DFT results

Calculations on Pt3SnS8 (C2/m, no. 12) with r²SCAN+D3(BJ) yield a hole mass (harmonic mean over directions) of 1.097 m_e.

Calculations on ordered In0.25Ga0.75P (P3m1, no. 156) ((10-10) plane strained biaxially by -3%) with DFT-LDA yield a hole mass (harmonic mean over directions) of 0.289 m_e.

Calculations on CdI3 (C2) (+1.6% biaxial strain in the (100) plane) with r2SCAN meta-GGA yield a hole mass (harmonic mean over directions) of 1.596 m_e, a median energy of the optical transitions of 5.337 eV, an energy relative to the unstrained cell of 0.539 meV/atom and a mean in-plane stress, positive in tension of 0.192 GPa.

With DFT (PBEsol), we obtain for AuAs3O6 (P2/m) (remark: doubtful: the gap is so narrow that the bands may be inverted) a hole mass (harmonic mean over directions) of 1.494 m_e.

Calculations on ordered Cd0.5Mg0.375Zn0.125S0.25Te0.75 (Cm, no. 8) with r2SCAN meta-GGA yield a hole mass (harmonic mean over directions) of 0.353 m_e.

Calculations on SnIrHfLi (F-43m, no. 216) with DFT (PBEsol) yield a hole mass (harmonic mean over directions) of 0.634 m_e, a shear modulus (Hill average) of 82.04 GPa, a Young's modulus (Hill average) of 209.9 GPa, an elastic constant C11 of 228.1 GPa and an elastic constant C12 of 123.8 GPa.

Calculations on Zn3Be3SeTe5 (P3m1, no. 156) with r2SCAN meta-GGA yield a hole mass (harmonic mean over directions) of 0.363 m_e.

With EV93, we obtain for NbScLu2O7 (Cmcm, no. 63) a hole mass (harmonic mean over directions) of 3.221 m_e.

Calculations on NdHI2 (R3m, no. 160) (constrained to the LaHI2 lattice) with rVV10 yield a hole mass (harmonic mean over directions) of 3.743 m_e and a largest spin moment on one atom of 2.907 μB.

Calculations on SnPb2SrTe3S (Pm, no. 6) with r2SCAN meta-GGA yield a hole mass (harmonic mean over directions) of 0.152 m_e.

With r²SCAN+rVV10, we obtain for ZnPbS2 (I-42d, no. 122) a hole mass (harmonic mean over directions) of 0.856 m_e.

With N12, we obtain for C2N2S2Se (Pnma, no. 62) (external pressure of 1.5 GPa) a hole mass (harmonic mean over directions) of 2.107 m_e.

With rVV10, we obtain for C8H6N2O2S4 (P-1, no. 2) (external pressure of 0.5 GPa) (remark: doubtful: the cell isn't fully relaxed) a hole mass (harmonic mean over directions) of 0.670 m_e.

Calculations on LiH3O2 (C2/m, no. 12) ((001) plane strained biaxially by -1.5%) with r²SCAN-L yield a hole mass (harmonic mean over directions) of 3.416 m_e.

With r²SCAN-L, we obtain for Ag2SrTe2 (P-3m1, no. 164) a hole mass (harmonic mean over directions) of 0.285 m_e.

With mTASK, we obtain for K2Na3Br5 (C2/m) (remark: doubtful) a hole mass (harmonic mean over directions) of 2.008 m_e.

With rev-vdW-DF2, we obtain for ordered Sb2Se1.25S0.25Te1.5 (Cm, no. 8) (ε_[100] = +1.5%, uniaxial) (remark: doubtful: the gap is so narrow that the bands may be inverted) a hole mass (harmonic mean over directions) of 0.245 m_e.

Calculations on ScMgNO (Pbcm, no. 57) with mBJ (remark: doubtful) yield a hole mass (harmonic mean over directions) of 0.564 m_e.

Calculations on C4H12I4N2 (P-1, no. 2) (external pressure of 3 GPa) with r²SCAN+D3(BJ) yield a hole mass (harmonic mean over directions) of 1.190 m_e.

Calculations on fergusonite gadolinium orthoniobate (ε_[010] = -2%, uniaxial) with HSE06 hybrid DFT yield a hole mass (harmonic mean over directions) of 1.584 m_e and a largest spin moment on one atom of 6.940 μB.

Calculations on Rb3TaSeTe3 (R3m) with TASK yield a hole mass (harmonic mean over directions) of 1.045 m_e.

With rVV10, we obtain for C4H4I2ZnN2 (Imma, no. 74) a hole mass (harmonic mean over directions) of 0.641 m_e, a shear modulus (Hill average) of 7.81 GPa, a Young's modulus (Hill average) of 20.53 GPa, a Poisson's ratio (Hill average) of 0.315 and a longitudinal speed of sound in a polycrystal of 2.917 km/s.

With TASK, we obtain for CuScS2 (R-3m, no. 166) a hole mass (harmonic mean over directions) of 0.564 m_e.

With PBEsol+D3(BJ), we obtain for ethenetetracarbonitrile (C6N4) (P2_1/c, no. 14) ((010) plane strained biaxially by +0.8%) (remark: doubtful) a hole mass (harmonic mean over directions) of 2.273 m_e.

Calculations on C10H8I2N2Pt (C2/c, no. 15) (external pressure of 0.5 GPa) with DFT-LDA yield a hole mass (harmonic mean over directions) of 3.052 m_e.

Calculations on SnTiZrPb3O9 (Cm, no. 8) ((010) plane strained biaxially by -1%) with r2SCAN meta-GGA yield a hole mass (harmonic mean over directions) of 0.708 m_e, an energy relative to the unstrained cell of 2.134 meV/atom and a mean in-plane stress, positive in tension of -2.322 GPa.

Calculations on titanium nitride bromide (TiNBr) (R-3m, no. 166) ((0001) plane strained biaxially by -0.75%) with r²SCAN+D3(BJ) yield a hole mass (harmonic mean over directions) of 0.997 m_e, an energy relative to the unstrained cell of 1.495 meV/atom and a mean in-plane stress, positive in tension of -1.867 GPa.

With r2SCAN meta-GGA, we obtain for MgCdCoAs2O8 (P1) (+1.6% biaxial strain in the (001) plane) (remark: doubtful) a hole mass (harmonic mean over directions) of 5.489 m_e.

Calculations on potassium metaniobate (KNbO3) (Amm2, no. 38) (external pressure of 7.5 GPa) with HSE06 hybrid DFT (remark: doubtful) yield a hole mass (harmonic mean over directions) of 1.389 m_e.

Calculations on PtAgTlF6 (P312, no. 149) with DFT (PBEsol) (remark: doubtful) yield a hole mass (harmonic mean over directions) of 3.767 m_e.

Calculations on C16H22O8 (P-1, no. 2) with rVV10 yield a hole mass (harmonic mean over directions) of 2.742 m_e.

With r2SCAN meta-GGA, we obtain for Al3In3P4As2 (P3m1, no. 156) ((0001) plane strained biaxially by +1%) a hole mass (harmonic mean over directions) of 0.284 m_e, an energy relative to the unstrained cell of 2.314 meV/atom and a mean in-plane stress, positive in tension of 1.548 GPa.